Calculated properties

ZrGeSi (C2/c) by r2SCAN → formation energy -0.52 eV per atom
SnLaSbO6 (P312) by DD-RSH-CAM with spin-orbit coupling → computed excess of the least direct gap over the band gap by DD-RSH-CAM 0.09 eV
Ga2Pr2I (P63/mmc) by rev-vdW-DF2 → volume 26.9 Å³ per atom
VO(SeO3) (vanadyl selenite) (P21/c) by r²SCAN+U → bulk modulus 61 GPa
Sc4AsS3 (I4/mmm) by linear response in r²SCAN → electron-phonon coupling λ in r2SCAN, with any correction for spin-orbit coupling 0.51
CuGePS (Pca21) by r²SCANh, of the electrons alone, at long wavelengths → birefringence 0.093, refractive index 3.165
Sc4GeS3 (R-3m), spin-orbit: if heavy by isotropic Eliashberg theory in r²SCAN → superconducting temperature by isotropic Eliashberg theory 1.5 K
InMgCuTe3 (Cm) by Boltzmann equation in r²SCAN+rVV10 → share of the lattice thermal conductivity that is tunnelling between modes at 300 K by the Boltzmann equation in r2SCAN 0.69 %, ratio of the best direction's lattice thermal conductivity to the worst's at 300 K by the Boltzmann equation in r2SCAN 1.31, lattice thermal conductivity in its worst direction at 300 K by the Boltzmann equation in r2SCAN 5.50 W/(m K), mean width of the phonons, as a share of their frequency, in r2SCAN with dispersion forces at 300 K 1.4 %, mean lattice thermal conductivity at 300 K by the Boltzmann equation in r2SCAN 6.19 W/(m K)
Na2PdSe2 (Cmc21) by r2SCAN → bulk modulus 36 GPa
Mg6SeS5 (C2/m), temperature: 300 by HSE06 → lattice thermal conductivity in its best direction at 300 K by the Boltzmann equation in HSE06 6.34 W/(m K), mean lattice thermal conductivity with one isotope of each element at 300 K by the Boltzmann equation in HSE06 5.91 W/(m K), share of the heat-carrying phonons' scattering that is by four-phonon collisions at 300 K by the Boltzmann equation in HSE06 10.4 %, free path beyond which half of the heat is carried at 300 K by the Boltzmann equation in HSE06 38.2 nm, lattice thermal conductivity along a at 300 K by the Boltzmann equation in HSE06 6.02 W/(m K), lattice thermal conductivity along b at 300 K by the Boltzmann equation in HSE06 5.66 W/(m K)
LiSb3O8 (P21/c), temperature: 300 by r2SCAN → lattice thermal conductivity along c at 300 K by the Boltzmann equation in r2SCAN 7.06 W/(m K)
2H-LiNbSe2 (P63/mmc) by r²SCAN's bands fitted to HSE06's (with spin-orbit coupling) → band gap of the bands used, in HSE06 with spin-orbit coupling 1.00 eV
GaY3S6 (Cmc21) by r2SCAN → net magnetic moment 0.00 μB per atom
Pt5AgP (P4/mmm) by r2SCAN → volume 15.6 Å³ per atom
HfLu4N4 (I4/m) by r2SCAN → net magnetic moment 0.00 μB per atom
InNiDy (P-62m) by r2SCAN → volume 19.8 Å³ per atom